First-principles data

Formula  Symmetry  expt.  Method  Result
Li2GeSiO2N2  Pmn21  -  G₀W₀@r²SCAN  electron energy at the onset of rapid impact ionization from G0W0 11.9 eV; one-shot GW band gap adopted for the impact-ionization rate calculation 3.86 eV; G0W0 onset of fast hole-initiated impact ionisation 14.7 eV; G0W0 quasiparticle lifetime of electrons 15 eV above the conduction band minimum 2.99 fs
Mg4HfN4  P2/m  -  G₀W₀@r²SCAN  electron energy at the onset of rapid impact ionization from G0W0 6.9 eV; one-shot GW band gap adopted for the impact-ionization rate calculation 2.55 eV; G0W0 quasiparticle lifetime of electrons 15 eV above the conduction band minimum 0.73 fs
Ca2Si  P63/mmc  Ca2Si (Pnma): band gap 0.9 eV (298 K, from conductivity slope or optical absorption edge, not stated which)  G₀W₀@r²SCAN  electron energy at the onset of rapid impact ionization from G0W0 2.6 eV; one-shot GW band gap adopted for the impact-ionization rate calculation 0.78 eV; G0W0 onset of fast hole-initiated impact ionisation 1.8 eV; G0W0 quasiparticle lifetime of electrons 15 eV above the conduction band minimum 0.24 fs
CdIn2TiO6  R3  -  G₀W₀@r²SCAN  electron energy at the onset of rapid impact ionization from G0W0 8 eV; one-shot GW band gap adopted for the impact-ionization rate calculation 3.93 eV; G0W0 onset of fast hole-initiated impact ionisation 6.3 eV; G0W0 quasiparticle lifetime of electrons 15 eV above the conduction band minimum 1.06 fs
ZrI2  P6_3/mmc  ZrI2 (α (β-MoTe2 type), P21/m): band gap 0.1 eV (approximate, electrical)  G₀W₀@r²SCAN  electron energy at the onset of rapid impact ionization from G0W0 2.7 eV; one-shot GW band gap adopted for the impact-ionization rate calculation 0.75 eV; G0W0 onset of fast hole-initiated impact ionisation 4.6 eV; G0W0 quasiparticle lifetime of electrons 15 eV above the conduction band minimum 0.49 fs
Ba3SnS  R3c  -  G₀W₀@r²SCAN  electron energy at the onset of rapid impact ionization from G0W0 2 eV; G0W0 onset of fast hole-initiated impact ionisation 6.0 eV; G0W0 quasiparticle lifetime of electrons 15 eV above the conduction band minimum 0.32 fs; one-shot GW band gap adopted for the impact-ionization rate calculation 1.15 eV
Li2InGeO3N  Pmn21  -  G₀W₀@r²SCAN  electron energy at the onset of rapid impact ionization from G0W0 10.4 eV; one-shot GW band gap adopted for the impact-ionization rate calculation 3.36 eV; G0W0 onset of fast hole-initiated impact ionisation 7.0 eV; G0W0 quasiparticle lifetime of electrons 15 eV above the conduction band minimum 2.30 fs
Cs4HgCdSn2  P4_2/m  -  G₀W₀@r²SCAN  electron energy at the onset of rapid impact ionization from G0W0 2.3 eV; G0W0 quasiparticle lifetime of electrons 15 eV above the conduction band minimum 0.48 fs; one-shot GW band gap adopted for the impact-ionization rate calculation 1.15 eV